Calculated properties

Calculations on gaseous CuI (10 Pa mixed with 100 Pa of N$_{2}$) with unimolecular rate theory on ωB97M(2)//PBE0-D3(BJ) (remark: the same calculation in ωB97M-V missed its lab check on main-group rates; the vapour is mostly oligomers, which may decompose faster; faster routes may be missing) yield a log10(k$_{max}$ / s⁻¹) for total one-step unimolecular decomposition via monomers at 100 °C, with k$_{max}$ an upper bound of -50.3, a log10(k$_{max}$ / s⁻¹) for total one-step unimolecular decomposition via monomers at 200 °C, with k$_{max}$ an upper bound of -36.5, a log10(k$_{max}$ / s⁻¹) for total one-step unimolecular decomposition via monomers at 300 °C, with k$_{max}$ an upper bound of -27.6 and a log10(k$_{max}$ / s⁻¹) for total one-step unimolecular decomposition via monomers at 400 °C, with k$_{max}$ an upper bound of -21.3.
With unimolecular rate theory on r²SCAN-D4//PBE0-D3(BJ), we obtain for gaseous ScBr3 (10 Pa in 100 Pa of N2) (remark: the same calculation in ωB97M-V missed its lab check on main-group rates; the vapour is mostly oligomers, which may decompose faster; faster routes may be missing) a log10(k$_{max}$ / s⁻¹) for total one-step unimolecular decomposition via monomers at 100 °C, with k$_{max}$ an upper bound of -52.7, a log10(k$_{max}$ / s⁻¹) for total one-step unimolecular decomposition via monomers at 200 °C, with k$_{max}$ an upper bound of -37.4, a log10(k$_{max}$ / s⁻¹) for total one-step unimolecular decomposition via monomers at 300 °C, with k$_{max}$ an upper bound of -27.5 and a log10(k$_{max}$ / s⁻¹) for total one-step unimolecular decomposition via monomers at 400 °C, with k$_{max}$ an upper bound of -20.7.